Computed values

3C-SiC (F-43m), Si on C's site, 3C polytype, charge +1, spin 1/2, about Cs symmetry, nucleus: C with 4 Si at 1.88 to 1.90 Å, 3.1 Å from the atom with the most spin, mean of 2 alike by hybrid DFT (HSE06) → isotropic HFCC for ¹³C 7.35 MHz, dipolar ¹³C hyperfine coupling constant T (A∥ = a_iso + 2T) 5.17 MHz, N↑ − N↓ in the atom's Voronoi cell 0.047 electrons, integrated s spin density inside the atomic PAW sphere 0.002 electrons, local p-channel spin population (PAW-sphere projection) 0.028 electrons
diamond (C), Ge–vacancy pair (VC–GeC), charge 0, spin 1, about D3d symmetry, nucleus: C with 4 C at 1.53 to 1.55 Å, 2.44 Å from the atom with the most spin, mean of 12 alike by DD-PBE0 on HSE06 geometries → isotropic HFCC for ¹³C 4.49 MHz, dipolar ¹³C hyperfine coupling constant T (A∥ = a_iso + 2T) 1.29 MHz, N↑ − N↓ in the atom's Voronoi cell 0.017 electrons